DFT results

Task: estimate the PET-OMat-S (machine-learned potential) result for thallium indium sulfide-II.
Answer: enthalpy of formation -0.5 eV per atom